{"formula": "Si3CSn2", "sg": "P3m1", "xc": "GGA-PBEsol", "density of states within about 0.2 eV of the Fermi level [states/eV per atom]": 0.324}
{"formula": "Fe3Co2Ni", "sg": "P4/mmm", "xc": "r²SCAN", "density of states within about 0.2 eV of the Fermi level [states/eV per atom]": 0.823, "spin polarisation near the Fermi level [%]": -66.76, "largest spin moment on one atom [μB]": 3.074}
{"formula": "CoVSe4", "sg": "Cmmm", "xc": "GGA-PBE", "density of states within about 0.2 eV of the Fermi level [states/eV per atom]": 0.750}
{"formula": "ordered Ba0.5Ca0.5TiO3", "sg": "P4/mmm", "case": "(001) biaxial strain, ε = -1.5%", "xc": "GGA-PBEsol", "remark": "doubtful", "energy relative to the unstrained cell [meV/atom]": 7.104}
{"formula": "Mn5FeGa2O12", "sg": "Cm", "xc": "PBE+U", "formation energy [eV/atom]": -1.9}
{"formula": "Ag", "sg": "Fm-3m", "xc": "SevenNet-0 (machine-learned potential)", "bulk modulus [GPa]": 91, "experiment": "bulk modulus = 100 GPa (approximate value)"}
{"formula": "VNbO4", "sg": "P21/c", "xc": "GGA-PBE", "volume [Å³/atom]": 10}
{"formula": "BiPbO2", "sg": "P63/mmc", "xc": "MACE-MPA-0 (machine-learned potential)", "lowest optical phonon at the zone centre (negative if imaginary) [cm⁻¹]": 19.97}
{"formula": "GeSi5N8", "sg": "I-4", "xc": "GGA-PBE", "mean electron effective mass [m_e]": 0.64}
{"formula": "Al4N3P", "sg": "P3m1", "xc": "PBE+D3(BJ)", "remark": "doubtful: the cell may not be fully relaxed", "volume [Å³/atom]": 17}
{"formula": "WSe2", "case": "two-dimensional (2D) nanosheet", "xc": "GGA-PBE", "work function [eV]": 4.3}
{"formula": "InScSeTe2", "case": "sheet", "xc": "GGA-PBE", "ionization energy [eV]": 5.2}